First-principles data

tetragonal Ta3Mn (110) surface [No. 123], 6.6 Å slab by DFT-PBEsol -> calculated band gap 0.00 eV
orthorhombic Ba3Au [No. 63], neutral H_i, 24-atom supercell by MS-B86bl -> density of states within about 0.4 eV of the Fermi level 1.099 states/eV per atom
tetragonal RhPtNi2Ge2 [No. 99], neutral V_Rh, 24-atom supercell by DFT-r2SCAN -> mean outward shift of the defect site's first shell of neighbours -0.013 Å, largest shift of a host atom 0.076 Å
hexagonal Nb4AlGeC2 [No. 187] by DFT-PBEsol -> volume 14.2 Å³ per atom
NbSnS3Se [Pm] by r²SCAN+D3(BJ) -> density of states within about 0.4 eV of the Fermi level 0.353 states/eV per atom
rhombohedral PbSnSSe [No. 160], neutral S_i, 32-atom supercell by DFT-HSE06 -> calculated gap between filled and empty levels 0.035 eV
tetragonal Ti2WCu [No. 123], neutral O_i, vs. pure elements, 32 atoms/cell by DFT-r2SCAN -> formation energy -3.88 eV
rhombohedral perovskite BiAlO3, Cr_Al, substituted fraction x = 1/8 by DFT-HSE06 -> calculated widest gap near the Fermi level 3.869 eV, calculated gap between filled and empty levels 3.869 eV, net spin moment of the cell 3 μB, largest spin moment on one atom 2.556 μB
triclinic Au3GeSb (100) surface [No. 2], 8.5 Å slab by MS-PBEl -> density of states within about 0.2 eV of the Fermi level 0.345 states/eV per atom
monoclinic RuOs2Pd4 [No. 12] by DFT-r2SCAN -> volume 14.4 Å³ per atom
trigonal LaScNi2Ga2 [No. 164] by DFT-r2SCAN -> volume 18.4 Å³ per atom
rhombohedral RuAgBi2O6 [No. 146], neutral V_Bi (site 2 of 2), vs. pure elements, 30 atoms/cell by DFT-r2SCAN -> formation energy 3.98 eV
trigonal NiCuSn2 (11-20) surface [No. 164], 8.0 Å slab by MACE-MPA-0 (machine-learned potential) -> surface energy 0.89 J/m²
tetragonal RbAgC2 (110) surface [No. 123], 18.9 Å slab by HISS -> electron affinity 2.11 eV
trigonal SrFeCr2O8 [No. 147], F_O (1-fold site), substituted fraction x = 1/24 by r²SCAN+rVV10 (remark: doubtful: it includes the strain energy of another functional's geometry) -> substitution energy -0.88 eV
tetragonal MoNi2 (001) surface [No. 139], 5.4 Å slab by DFT-PBEsol -> density of states within about 0.2 eV of the Fermi level 1.028 states/eV per atom